| crystal | system | method | remark | C_Q(¹⁷O) [MHz] |
|---|---|---|---|---|
| amorphous InGaZnO4 of low density (4.75 g/cm³) | O atom (bonded to 1 In and 3 Zn; 3.28 Å from the defect) at interstitial H (charge +1; as a hydroxyl; nearest metals In at 2.6 Å, In at 2.6 Å, Ga at 2.8 Å, Zn at 3.4 Å and In at 3.5 Å) | HSE06 on r²SCAN geometries | such values missed their lab check; a learned potential made the glass | 2.38 |
| amorphous multicomponent oxide with In, Ga and Zn cations in a mole ratio of 2:1:1 | O atom (bonded to 3 In and 1 Zn; 3.35 Å from the defect) at an O vacancy holding one H (charge +1; as H on metal; the missing O was bonded to 2 In and 1 Ga; nearest metals In at 2.1 Å, In at 2.1 Å, Ga at 2.8 Å, Zn at 3.7 Å and Ga at 3.9 Å) | HSE06 on r²SCAN geometries | such values missed their lab check; a learned potential made the glass; includes a lasting rearrangement of the glass; the sign means little, as η is near 1 | 1.65 |
| amorphous multicomponent oxide with In, Ga and Zn cations in a mole ratio of 3:1:1 | O atom (bonded to 2 In, 1 Ga and 1 Zn; to 2 In and 1 Zn without the defect; 3.42 Å from the defect) at interstitial H (charge -1; as a hydroxyl; nearest metals Zn at 2.5 Å, Ga at 2.5 Å, Zn at 2.5 Å, In at 2.6 Å and In at 2.8 Å) | LAK on r²SCAN geometries | such values missed their lab check; a learned potential made the glass; it may ionize in a larger cell; metals trap two of the electrons, and in HSE06 such forms are almost never as stable as charge +1; includes a lasting rearrangement of the glass | 2.85 |
| amorphous multicomponent oxide with In, Ga and Zn cations in a mole ratio of 1:2:1 | O atom (bonded to 1 Ga and 2 Zn at 1.87 to 1.94 Å), defect-free, quenched sample 4 | LAK on r²SCAN geometries | such values missed their lab check; a learned potential made the glass | 3.13 |